Formula; Symmetry; Theory; Static k value; observed
AlNb₃(PO₄)₆; R3; r2SCAN meta-GGA; 10.5; -
Ta(NH₃)₃F₅; P2₁/c; r2SCAN and r2SCAN+rVV10; 4.7; -
TlCuThSe3; Cmcm; r2SCAN and r2SCAN+rVV10; 18.6; -
Ni₄TiGeO₈; F4̄3m; r2SCAN+U and HSE06; 9.3; -
SnGe₇Te₈; R3m; r2SCAN and r2SCAN+rVV10; 82.6; -
Cd₃BeTe₄; I4̄2m; r2SCAN and r2SCAN+rVV10; 10.3; -
FeSO4; Pnma; r2SCAN+U and HSE06; 7.7; FeSO4 (phase not stated): static permittivity 14.2 (288 K)
HfGe2O6; C2/c; r2SCAN meta-GGA; 8.2; -